Computed values

Sb_Al in Al3Sc(111) (top surface layer, Al/Sc-terminated) was studied in BEEF-vdW on rescaled rev-vdW-DF2 geometries (remark: the same calculation in rev-vdW-DF2 missed its lab check on pure metals), where its substitutional incorporation energy (Sb source: gaseous SbH3 minus 3/2 H2, Al sink: crystalline Al) equals -2.21 eV and its segregation energy ΔE_seg referenced to a like site 4.9 Å beneath the surface (negative values favour this site) equals -1.48 eV.

Within r²SCAN+rVV10, the ligand transfer F* + AlCl(CH3)2 → Cl* + AlF(CH3)2, which hands Cl to a top Ga atom (originally bonded to 3 F and 2 O) on fluorinated β-phase Ga2O3(010) with 11.6 F per square nanometre (1.37 nm² cell) (remark: the surface is metastable, as it has a lower form) is found to have a QTAIM charge of the reacting Ga atom in the transition state of 2.02 e, a QTAIM charge of the reacting F atom in the transition state of -0.85 e, a QTAIM charge of the reacting Al atom in the transition state of 2.42 e and a QTAIM charge of the reacting Cl atom in the transition state of -0.62 e.

an isolated pair of neutral Ca and Co atoms (lowest electronic state found, head-on collision, by centre-of-mass energy) was studied in scalar-relativistic CCSD(T) (remark: not checked against measurements; less sure, as one determinant describes the pair poorly), where its r_min at 3 eV equals 1.613 Å.

Within rev-vdW-DF2, the band of the Si-F stretch of F bonded to Si (the lower in wavenumber of 2 such; 4 modes per cell) on amorphous Si3N4 with 4.3 F and 4.3 NH per nm² (1.2 nm² cell) (remark: such values missed their lab check in r2SCAN+rVV10; one small patch, and a learned potential made the glass; less sure, as it couples to atoms that were held) is found to have an intensity-weighted band center in the harmonic approximation of 834 1/cm.

Within HSE, substitutional H on the C site (H_C) in 3C-SiC (charge +3) (remark: from a small supercell, whose images affect the defect strongly) is found to have a shortest H–Si interatomic distance of 1.82 Å and a distance from H to each of its 2nd to 4th closest Si neighbours of 2.25 Å.

An In atom (bonded to 5 O; 3.76 Å from the defect) at interstitial H (charge -1; as a hydroxyl; nearest metals Ga at 2.4 Å, Zn at 2.5 Å, Zn at 2.5 Å, In at 2.6 Å and Ga at 2.8 Å) in amorphous In-Ga-Zn-O (In:Ga:Zn = 1:2:1) was studied in LAK on r²SCAN geometries (remark: such values missed their lab check, which had only other elements; a learned potential made the glass; metals trap two of the electrons, and in HSE06 such forms are almost never as stable as charge +1), where its C_Q (e²qQ/h) of ¹¹⁵In equals -213 MHz.

Within r²SCAN, O vacancy in amorphous Ga–Zn–O with a cation ratio Ga:Zn of 1:1 (162-atom sample no. 2, Fermi level at the conduction band minimum, against ½O2) (remark: a learned potential made the glass; not checked against measurements) is found to have an E_form (q = +2, most stable site) of 2.40 eV and an E_form (q = 0, most stable site) of 3.12 eV.

Cu diffusion along the Σ3(112)[1-10] symmetric tilt GB in fcc Al was studied in RPBE (remark: the same calculation in r2SCAN missed its lab check; may depend on the cell's width), where its activation energy for migration of the Cu–vacancy pair on Al sites along [1-10] equals 0.69 eV.

A C atom (bonded to 3 H and Ga; C-Ga 1.96 Å) of intact adsorbed GaMe3 on pristine (-111) facet of m-HfO2 (coverage 0.76 per nm²) was studied in r²SCAN on r²SCAN+rVV10 geometries, where its atoms-in-molecules (AIM) charge on C in the ground state equals -0.42 e, its Bader atomic charge q(C) in the core-hole final state, hole charge counted equals -1.20 e and its adsorbate Bader electron gain in the core-hole state (overstates charge transfer) equals 0.12.

Within transition-state theory on rev-vdW-DF2//r²SCAN+rVV10, the reaction O-InMe2* + H2O → O-InMe(OH)* + CH4 (co-reactant's ligand exchange; following O-H* + InMe3 → O-InMe2* + CH4; the grafted In is bonded to one O and one OH of the surface) on hydroxylated rutile SnO2(110) at terminal and bridging OH coverages of 4.7 and 4.7 per nm² (1.29 nm² cell) (remark: r2SCAN+rVV10 missed its lab check on barriers; a lower path may exist; sensitive to the slab's thickness) is found to have a log10 k (s⁻¹) for barrier crossing from the adsorbed state, 300 °C of 4.2 and a log10 k (s⁻¹) for barrier crossing from the adsorbed state, 400 °C of 5.6.

Within RPBE//rev-vdW-DF2, an adlayer of NO on Al-terminated γ-TiAl(110) (1.37 nm² cell) (remark: not checked against measurements) is found to have a mean adsorption energy (per adsorbate, negative for favorable adsorption) at a surface density of 0.7 nm⁻² of -2.85 eV and a mean adsorption energy (per adsorbate, negative for favorable adsorption) at a surface density of 2.9 nm⁻² of -2.64 eV.

iPrOH adsorbed on amorphous Al2O3 with 7.2 F per nm² (coverage 0.90 per nm², intact) was studied in r²SCAN+rVV10 (remark: one small patch, and a learned potential made the glass; the surface is metastable, as it has a lower form), where its E_def(surface) equals 0.47 eV, its adsorbate strain energy (distortion/interaction analysis) equals 0.09 eV, its interaction energy of the deformed adsorbate and surface equals -2.32 eV and its E_ads,nl (nonlocal dispersion part of the adsorption energy) equals -0.24 eV.

gaseous IrOCl4 (name: tetrachlorooxoiridium) was studied in PBE0-D3(BJ)//ωB97X-D3(BJ) (remark: not checked against measurements; lacks the spin-orbit correction), where its IP_vert equals 10.31 eV.

Within B3LYP-D4/C-PCM, the fourth intermediate in the aqueous cleavage of the Si-O bond of Si(CH2SiH3)(OH)2-OSiH3 (a cluster model of a low-k film or a silane's monolayer) by HF with H3O⁺ (3 further explicit waters, etchant at 1 mol/L, its parts already together, associative path; at this point: adduct) is found to have a Si-O bond distance (bond to the leaving group) of 2.001 Å, a Si-F bond length (entering group) of 1.706 Å and an angle of the new bond relative to the bond to the leaving group of 175 degrees.

Within r²SCAN on r²SCAN+rVV10 geometries, a C atom (bonded to H, 2 C and Ru; one of 5 alike) of intact adsorbed RuCpEt(CO)2 on clean Mo(110) (coverage 0.89 per nm²) is found to have an atoms-in-molecules (AIM) charge on C in the ground state of -0.15 e, a Bader atomic charge q(C) in the core-hole final state, hole charge counted of -1.22 e, an adsorbate Bader electron gain in the core-hole state (overstates charge transfer) of 0.75 and a highest minus lowest initial-state C 1s core-level shift (CLS) among like atoms of 0.15 eV.

Within PBEsol on r²SCAN+rVV10 geometries, an unsupported 6-cation-layer ZrO2 (101) slab cleaved from the tetragonal P42/nmc phase (indexed on a 3.6 × 3.6 × 5.2 Å cell, 1×2 cell, bare, doped with 2 Y for Zr and 1 O vacancy per 91 Å² cell, dopants in the outermost cation layer) (remark: the same calculation in r2SCAN+rVV10 missed its lab check) is found to have a segregation energy of Y dopants from mid-film sites (negative if energetically favourable) of -0.772 eV per Y.

Within r²SCAN, an H atom (neighbours Ga at 1.68 Å (which has 3 O), Ga at 1.94 Å (4 O); nearest O at 2.46 and 2.60 Å) at an O vacancy holding one H (charge -1; as H on metal; the missing O was bonded to 3 Ga; nearest metals Ga at 1.9 Å, Ga at 1.9 Å, Ga at 2.3 Å, Zn at 3.2 Å and Ga at 3.3 Å) in amorphous Ga-Zn oxide (Ga:Zn = 2:1) (remark: such values missed their lab check, which had only other elements; a learned potential made the glass; metals trap two of the electrons, and in HSE06 such forms are almost never as stable as charge +1) is found to have a ²H quadrupolar coupling constant (C_Q) of 0.057 MHz and a quadrupolar asymmetry parameter η_Q of 0.19.

pseudomorphic V on Re(0001) (3 monolayers) was studied in r²SCAN+rVV10, where its work function, φ equals 4.22 eV, its minimum interatomic distance between the first monolayer and substrate Re equals 2.53 Å, its net Bader charge per atom of the first layer equals 0.37 e, its top-layer spin magnetic moment per atom (Hirshfeld, absolute value) equals 1.54 μB and its surface d-band center vs. E_F, top layer equals 0.68 eV.

Within detailed balance with unit sticking on optB88-vdW//rev-vdW-DF2, NO on the Si-terminated (021) facet of TiSi2 in the C49 structure (axis convention a < c < b) (remark: the same calculation in rev-vdW-DF2 missed its lab check on binding energies; the surface itself rearranges) is found to have a log10 k_des (s⁻¹) at 200 °C of -12.3, a log10 k_des (s⁻¹) at 300 °C of -7.2 and a log10 k_des (s⁻¹) at 400 °C of -3.6.

Within r²SCAN+rVV10//rev-vdW-DF2, the reaction Ir(EtCp)(cod)* → Ir(EtCp)* + cod* on Ir(111) (cod: 1,5-cyclooctadiene) (remark: the same calculation in rev-vdW-DF2 missed its lab check; DFT didn't follow the whole path) is found to have a forward activation barrier from the adsorbed reactant of 1.60 eV and a TS energy vs. gas-phase reactant of -0.06 eV.

Within r²SCAN, RuAl in Pm-3m (in shear on (110) along [1-10], other stresses relaxed) is found to have a τ_true at shear strain γ = 1.4% of 1.29 GPa, a τ_true at shear strain γ = 3.5% of 3.23 GPa, a τ_true at shear strain γ = 7% of 6.53 GPa, a τ_true at shear strain γ = 10.5% of 9.89 GPa, a τ_true at shear strain γ = 14% of 13.2 GPa and a τ_true at shear strain γ = 17.5% of 16.3 GPa.

tBuOH adsorbed on bare Ru(0001) (coverage 0.99 per nm², intact) was studied in r²SCAN+rVV10, where its Bader charge on the adsorbate (net, positive for electron loss) equals 0.02 e and its adsorbate-induced work function change equals -1.26 eV.

Within r²SCAN, Y3Ni4B4C3 in I4/mmm (r2SCAN structure) is found to have a specific Sharvin conductance, (001) plane of 0.287 ×10¹⁵ S/m², a specific Sharvin conductance, (100) plane of 0.386 ×10¹⁵ S/m², a specific Sharvin conductance, (110) plane of 0.418 ×10¹⁵ S/m², a specific Sharvin conductance, (101) plane of 0.385 ×10¹⁵ S/m² and a specific Sharvin conductance, (111) plane of 0.417 ×10¹⁵ S/m².

Within r²SCAN, heavily doped SiGe (F-43m) with 3.12% substitution of Ge by B ([B] = 7.3×10²⁰ cm⁻³) (ordered alloy, periodic array of neutral dopants, at the undoped r2SCAN lattice, no spin-orbit coupling) (remark: not checked against measurements) is found to have a calculated forbidden energy gap of the dopant-free host of 0.774 eV.